First-principles data

When tetragonal CuPd₃ (P4/mmm, tetragonal) is calculated with HSE06, the density of states within about 0.4 eV of the Fermi level is 0.775 states/eV per atom and the highest zone-centre vibration of the computed cell is 225.2 cm⁻¹.